{"formula": "B hopping along Si⁰-Si²⁺-O at a Si(001)/SiO2 interface, model A (entry 47: Si-Si 2.36 Å, Si-O-Si 147°) with charge +1", "xc": "r2SCAN (CP2K, on a learned potential's structure, mesh: 2)", "formation energy referenced to the atom in crystalline Si and the host in the same charge state [eV]": 2.22}
{"formula": "Si⁰ → Si²⁺ → O hop of H in Si(001)/SiO2 interface model B (entry 20, d_Si-Si = 2.36 Å, θ_Si-O-Si = 142°, q = +1)", "xc": "r2SCAN (VASP, relaxed, mesh: 1, repeats: 2x2x1)", "formation energy referenced to the atom in crystalline Si and the host in the same charge state [eV]": -1.12}